First-principles data

short-circuited capacitor of (001)-oriented monoclinic Hf₀.₅Zr₀.₅O₂ (space group P21/c) with (110)-oriented platinum electrodes, 8 cation planes thick, ordered alloy, clamped to the polar phase's lattice, twofold axis a along the polar phase's long axis, fcc Pt strained to fit the film, abrupt single-domain model / LDA on r²SCAN+rVV10 geometries (remark: not checked against measurements; the electrode is strained by up to 5.7%; an electrode reconstructed) / magnitude of the film's internal electric field along the surface normal 0.0 MV/cm
TiN/Al₀.₆₇Sc₀.₃₃N/TiN stack in short circuit ((0001)-oriented wurtzite film, Ti-terminated (111) electrodes), 8 cation planes thick, ordered alloy with zigzag chains of the minority cation, rock-salt TiN strained to the film, abrupt single-domain model, Ru replacing the metal in the electrode's first plane at the top interface, P pointing toward the top interface / TASK on r²SCAN+rVV10 geometries (remark: not checked against measurements; the electrode is strained by up to 5.6%) / through-thickness electric field in the film (positive along P, negative against it) 7.2 MV/cm
Ir(111)/Pca2_1-Hf₀.₅Zr₀.₅O₂(111)/Ir(111) junction in short circuit, 6 cation planes thick, ordered alloy, fcc Ir strained to fit the film, abrupt single-domain model, polarization counted from cubic fluorite, with 1/2 F added for each outermost cation at its top interface, polarized toward the top interface / LDA on r²SCAN+rVV10 geometries (remark: not checked against measurements) / through-thickness electric field in the film (positive along P, negative against it) 1.6 MV/cm
a shorted capacitor of polar (Pca21) Hf0.5Zr0.5O2 (001) between Si-ended CoSi2(001) electrodes, 10 cation planes thick, ordered alloy, fluorite-type CoSi2 strained to fit the film, abrupt single-domain model, polarization counted from cubic fluorite / r²SCAN+rVV10 (remark: not checked against measurements; the electrode is strained by up to 5.1%) / through-thickness electric field in the film (positive along P, negative against it) 0.0 MV/cm